ZrTiPd [I4mm] / r2SCAN / formation energy from the elements -0.46 eV atom⁻¹
Pb2Cd6Se4Te3S [Fmm2] / PBEsol / formation energy from the elements -0.40 eV atom⁻¹
Ba3Pd2Ga2 [Immm] / PET-OMAD-S (machine-learned potential) / formation energy from the elements -0.52 eV atom⁻¹
Pd4Pt4Si [Cm] / SOGGA / formation energy from the elements -0.24 eV atom⁻¹
Co7Cu [R-3m] / OFR2 (remark: doubtful: it includes the strain energy of another functional's geometry) / formation energy from the elements 0.05 eV atom⁻¹
TiZr8 [P6/mmm] / HSE06 / formation energy from the elements 0.03 eV atom⁻¹
RbAg3Te2 [C2/m] / HSE06 (remark: doubtful: it includes the strain energy of another functional's geometry) / formation energy from the elements -0.49 eV atom⁻¹
Cs4CrSe4 [I-42m] / PET-OMat-S (machine-learned potential) / formation energy from the elements -0.98 eV atom⁻¹
BaScAuTe3 [Cmcm] / LDA (remark: doubtful: it includes the strain energy of another functional's geometry) / formation energy from the elements -1.15 eV atom⁻¹
Zn2SnGeO6 [R3] / SevenNet-l3i5+D3(BJ) (machine-learned potential) / formation energy from the elements -1.58 eV atom⁻¹
LaRh2Zn5 [Immm] / r2SCAN / formation energy from the elements -0.43 eV atom⁻¹
CuGe2P3 [Imm2] / PBEsol / formation energy from the elements -0.11 eV atom⁻¹
Hg3Mg6SeS5Te3 [P31m] / PET-OMat-S (machine-learned potential) / formation energy from the elements -0.86 eV atom⁻¹
Fe6Pd3PtNi4 [P1] / MACE-MPA-0 (machine-learned potential) / formation energy from the elements -0.04 eV atom⁻¹
Nb2MnFe2Al [Cmcm] / MS1 (remark: doubtful: it includes the strain energy of another functional's geometry) / formation energy from the elements -0.25 eV atom⁻¹
NaMnO4 [P21/c] / r2SCAN+rVV10 (remark: doubtful: it relaxed to a cell whose proportions differ from the given one's by over 8%) / formation energy from the elements -1.52 eV atom⁻¹